formula & case & functional & remark & result \\
\hline
α-cristobalite SiO$_2$(101) at a surface fluorine density of 4.9 nm⁻² & ligand transfer F* + Si(CH3)3(NMe2) → NMe2* + SiF(CH3)3, which hands NMe2 to a top Si atom (originally bonded to 3 O and 1 F), in-plane supercell area: 1.63 nm2 & ωB97M-V//r2SCAN+rVV10 with a CCSD(T) cluster correction & r2SCAN+rVV10 missed its lab check on barriers & intrinsic barrier from the adsorbed state 1.27 eV; energy of the TS referenced to the separated reactants 0.71 eV; reverse barrier from the adsorbed products 1.55 eV; effective barrier including desorption, defined as the largest rise from any state to a later state 1.27 eV \\
H/Si(100)-(2×1) at one H per dimer atom & reaction Si-H* + SiHCl3 → Si-SiHCl2* + HCl, 1.18 nm² periodic slab model & r2SCAN+rVV10 & this method missed its lab check on barriers & transition-state energy relative to the adsorbed state 1.93 eV; transition-state energy referenced to the reactants at infinite separation 1.64 eV \\
amorphous Si3N4 with 4.3 NH2 and 4.3 NH per nm² & reaction C5H9O2* + H* → C4H10 + CO2* at a full inhibitor layer of pivalic acid (bound by tBuCOOH + NH2* → C5H9O2* + NH3; 3.4 per nm²), 1.16 nm² cell & HSE06-D3(BJ)//r2SCAN+rVV10 & r2SCAN+rVV10 missed its lab check on layers' densities and losses; a higher saddle may lie on the way; an unconfirmed saddle; its edge-sharing tetrahedra may be unusually reactive; one patch of a glass that a learned potential made; the product isn't quite the equation's; the saddle may be that of another motion; the slab has a lower form & activation barrier 4.38 eV \\
H/Si$_{0.5}$Ge$_{0.5}$(100)-(2×1) with 1 H on every dimer atom & reaction Si-H* + AlMe3 → Si-AlMe2* + CH4 (ligand exchange on a hydrogen-ended surface), 1.22 nm² simulation cell & ωB97M-V//r2SCAN+rVV10 & not checked against measurements; one random arrangement of the alloy & forward reaction barrier from the adsorbed state 1.28 eV; apparent barrier referenced to separated reactants 0.71 eV; reverse barrier from the adsorbed products 1.58 eV; energetic span of the reaction path, desorption included (largest rise from any state to a later one) 1.28 eV \\